DFT results

Q: What does DFT (r2SCAN) give for PtPdGeSi (space group No. 11)?
A: The density of electronic states g(E) within roughly 0.2 eV on either side of the Fermi level is 0.259 states/eV per atom.

Q: What does DFT-PBEsol give for a (112̄0)-oriented VNbC₂ surface (space group No. 187) (4.4 Å slab) (remark: doubtful)?
A: The density of electronic states g(E) within roughly 0.2 eV on either side of the Fermi level is 0.745 states/eV per atom.

Q: What does rev-vdW-DF2 give for the (11-20) surface of AgCu2Sn (space group P-6m2) (4.1 Å film)?
A: The density of electronic states g(E) within roughly 0.2 eV on either side of the Fermi level is 0.362 states/eV per atom.

Task: estimate the DFT-PBE result for a (010)-oriented YVSi₂ surface (space group No. 26) (16.1 Å slab).
Answer: density of electronic states g(E) within roughly 0.2 eV on either side of the Fermi level 0.727 states/eV per atom

Task: estimate the DFT-PBEsol result for AgCrSeTe (space group No. 160).
Answer: density of electronic states g(E) within roughly 0.2 eV on either side of the Fermi level 0.436 states/eV per atom, average Fermi velocity 3.679 10⁵ m/s, spin polarization near EF 97.15 % and maximum site-projected spin moment 3.093 Bohr magnetons

Q: What does DFT (r2SCAN) give for the (110) surface of RuIrSi2 (space group P4/mmm) (14.8 Å film)?
A: The density of electronic states g(E) within roughly 0.2 eV on either side of the Fermi level is 0.425 states/eV per atom.

Q: What does DFT-PBEsol give for the (110) surface of Mo (space group Im-3m) (11.0 Å film)?
A: The density of electronic states g(E) within roughly 0.2 eV on either side of the Fermi level is 0.810 states/eV per atom.

Q: What does optB88-vdW give for the (110) surface of fcc Ir (space group Fm-3m) (12.2 Å film)?
A: The density of electronic states g(E) within roughly 0.2 eV on either side of the Fermi level is 1.281 states/eV per atom.

Q: What does DFT-PBEsol give for a (110) film of Rh (approximately 13 Å thick, with Ru on the outermost Rh sites)?
A: The density of electronic states g(E) within roughly 0.2 eV on either side of the Fermi level is 1.473 states/eV per atom.

Q: What does DFT-PBE give for a sheet of GeSe₂ (space group No. 164) (layer count 1)?
A: The density of electronic states g(E) within roughly 0.2 eV on either side of the Fermi level is 0.303 states/eV per atom.

Task: estimate the DFT-PBEsol result for a (112̄0)-oriented TiMoN₂ surface (space group No. 187) (7.2 Å slab).
Answer: density of electronic states g(E) within roughly 0.2 eV on either side of the Fermi level 0.768 states/eV per atom

Q: What does MS2 give for a (112̄0)-oriented ordered In₀.₅Ga₀.₅Te surface (space group No. 166) (8.3 Å slab)?
A: The density of electronic states g(E) within roughly 0.2 eV on either side of the Fermi level is 0.344 states/eV per atom.

Q: What does DFT-PBE give for MoMn (space group Cmmm)?
A: The density of electronic states g(E) within roughly 0.2 eV on either side of the Fermi level is 0.939 states/eV per atom, the average Fermi velocity is 4.376 10⁵ m/s, the spin polarization near EF is 36.44 % and the maximum site-projected spin moment is 1.802 Bohr magnetons.

Q: What does DFT (r2SCAN) give for B1 YSb?
A: The density of electronic states g(E) within roughly 0.2 eV on either side of the Fermi level is 0.111 states/eV per atom.

Measurements on Ni (Fm-3m) find an ordered moment of 0.6 μB (fcc, for Ni, 0 K, neutron diffraction).
Q: What does DFT-PBEsol give for Ni (space group Fm-3m)?
A: The density of electronic states g(E) within roughly 0.2 eV on either side of the Fermi level is 1.639 states/eV per atom, the average Fermi velocity is 2.886 10⁵ m/s, the spin polarization near EF is -79.87 % and the maximum site-projected spin moment is 0.709 Bohr magnetons.

Q: What does PBE+D3(BJ) give for a sheet of CoSe (space group P4/nmm) (1 layer) (remark: doubtful: the average over energy may be far from the value at the Fermi level itself, and can even change the other way)?
A: The density of electronic states g(E) within roughly 0.2 eV on either side of the Fermi level is 1.178 states/eV per atom.

Q: What does DFT-PBE give for RuCoAl₂ (space group No. 123)?
A: The density of electronic states g(E) within roughly 0.2 eV on either side of the Fermi level is 0.532 states/eV per atom and the average Fermi velocity is 4.097 10⁵ m/s.

Q: What does DFT-PBEsol give for W₃Mo₄ (space group No. 12)?
A: The density of electronic states g(E) within roughly 0.2 eV on either side of the Fermi level is 0.565 states/eV per atom.

Task: estimate the DFT-PBE result for a (001)-oriented NbPSe surface (space group No. 71) (6.2 Å slab).
Answer: density of electronic states g(E) within roughly 0.2 eV on either side of the Fermi level 0.522 states/eV per atom

Q: What does DFT-PBEsol give for BaMg₂Pb₂ (space group No. 129) (remark: doubtful)?
A: The density of electronic states g(E) within roughly 0.2 eV on either side of the Fermi level is 0.235 states/eV per atom.

Task: estimate the DFT-PBE result for a (001)-oriented orthorhombic CrB surface (4.4 Å slab) (remark: doubtful).
Answer: density of electronic states g(E) within roughly 0.2 eV on either side of the Fermi level 1.243 states/eV per atom

Task: estimate the DFT-PBEsol result for a (101)-oriented Ni₂B surface (space group No. 140) (6.4 Å slab).
Answer: density of electronic states g(E) within roughly 0.2 eV on either side of the Fermi level 0.647 states/eV per atom

Task: estimate the DFT-PBE result for a (110)-oriented TiNbSi₄ surface (space group No. 22) (8.3 Å slab).
Answer: density of electronic states g(E) within roughly 0.2 eV on either side of the Fermi level 0.464 states/eV per atom

Q: What does DFT (r2SCAN) give for a (110)-oriented PdNiZn₂ surface (space group No. 47) (8.6 Å slab)?
A: The density of electronic states g(E) within roughly 0.2 eV on either side of the Fermi level is 0.373 states/eV per atom.